PBEsol on HSE06 geometries gives the point defect Re(Si) in β-Si3N4 (charge +2, spin 1/2, about Cs symmetry, nucleus: Re with 4 N at 1.84 to 1.87 Å, part of the defect and with the most spin) a N↑ − N↓ in the atom's Voronoi cell of 0.589 electrons.
PBEsol on HSE06 geometries predicts that the Mg(Si)-Ga(Si) complex in 4H-SiC (4H polytype, charge 0, spin 3/2, on the hexagonal site of Si and the quasi-cubic site of Si, about Cs symmetry, nucleus: Si with 4 C at 1.86 to 1.88 Å, 3.89 Å from the atom with the most spin, mean of 2 alike) has a N↑ − N↓ in the atom's Voronoi cell of 0.012 electrons.
r2SCAN on HSE06 geometries gives Pt on Al's site in wurtzite AlN (space group P63mc) (charge -2, spin 1/2, about C1 symmetry, nucleus: N with 4 Al at 1.88 to 1.91 Å, 3.21 Å from the atom with the most spin) a N↑ − N↓ in the atom's Voronoi cell of 0.024 electrons.
hybrid DFT (HSE06) predicts that the Na(i)-Pt(Si) complex in c-Si (charge 0, spin 1/2, about C1 symmetry, nucleus: Si with 1 Pt at 2.32 Å and 3 Si at 2.33 to 2.38 Å, 2.32 Å from the atom with the most spin) (remark: the ground state is unsure) has a N↑ − N↓ in the atom's Voronoi cell of 0.112 electrons, a s-orbital spin population in the atom's PAW sphere of 0.007 electrons, a N_p↑ − N_p↓ in the atom's PAW sphere of 0.035 electrons and an integrated d spin density inside the atomic PAW sphere of 0.003 electrons.